First-principles data

Formula; Case; Method; Remark; Result
(110) face of bare tungsten; ordered monolayer of the sulfonic acid C4H10O3S (R-SO3H → RSO3* + ½ H2, R = butyl), 4.72 × 10¹⁴ molecules/cm², 1 per cell; r2SCAN+rVV10 on rev-vdW-DF2 geometries; "this kind of calculation missed its lab check; such changes were mostly too negative"; work function difference (coated minus uncoated) -3.58 eV
P(CH3)2* dissociation into PCH3* and CH3* on the Al-terminated θ-CuAl2(001) surface; -; rev-vdW-DF2; -; "breaking P-C bond distance at the TS 2.26 Å; TS imaginary mode frequency with a frozen slab (absolute value) 457 cm^-1; net adsorbate charge at the transition state from Bader analysis -1.34 e; ΔZPE‡ (forward) -0.09 eV"